DFT results

1. LiV6O7 in R-3, no. 148, double counting: following, kelvin: 600: r²SCAN+DMFT at 600 K, paramagnetic calculated paramagnetic-phase band gap from dynamical mean-field theory 0.0 eV, largest long-time local moment (z component, paramagnetic DMFT) 2.63 μ_B, largest DMFT instantaneous local moment m_inst along the spin quantisation axis 2.77 μ_B
2. MnAs in P63/mmc, double counting: fixed, kelvin: 600: r²SCAN+DMFT at 600 K with a fixed double counting, paramagnetic calculated paramagnetic-phase band gap from dynamical mean-field theory 0.0 eV, largest long-time local moment (z component, paramagnetic DMFT) 3.50 μ_B, largest DMFT instantaneous local moment m_inst along the spin quantisation axis 3.66 μ_B
3. Fe2GaB2 in Cmmm, no. 65, double counting: fixed, kelvin: 600: r²SCAN+DMFT at 600 K with a fixed double counting, paramagnetic calculated paramagnetic-phase band gap from dynamical mean-field theory 0.0 eV
4. YCo2Al in Pmma, no. 51, double counting: fixed, kelvin: 600: r²SCAN+DMFT at 600 K with a fixed double counting, paramagnetic calculated paramagnetic-phase band gap from dynamical mean-field theory 0.0 eV
5. Cr2GeO6 in P4_2/mnm, no. 136, u: 8.0, double counting: following, kelvin: 600: r²SCAN+DMFT at 600 K with U = 8 eV, paramagnetic calculated paramagnetic-phase band gap from dynamical mean-field theory 0.0 eV, largest long-time local moment (z component, paramagnetic DMFT) 1.97 μ_B, largest DMFT instantaneous local moment m_inst along the spin quantisation axis 2.32 μ_B
6. NiV3O6 in R3, double counting: fixed, kelvin: 1000: r²SCAN+DMFT at 1000 K with a fixed double counting, paramagnetic calculated paramagnetic-phase band gap from dynamical mean-field theory 0.0 eV, largest long-time local moment (z component, paramagnetic DMFT) 1.70 μ_B, largest DMFT instantaneous local moment m_inst along the spin quantisation axis 1.97 μ_B
7. monoclinic Cr3Te4, double counting: fixed, kelvin: 600: r²SCAN+DMFT at 600 K with a fixed double counting, paramagnetic calculated paramagnetic-phase band gap from dynamical mean-field theory 0.0 eV, largest long-time local moment (z component, paramagnetic DMFT) 3.78 μ_B, largest DMFT instantaneous local moment m_inst along the spin quantisation axis 3.94 μ_B
8. PdSbO4 in Cmmm, no. 65, double counting: following, kelvin: 600: r²SCAN+DMFT at 600 K, paramagnetic calculated paramagnetic-phase band gap from dynamical mean-field theory 0.0 eV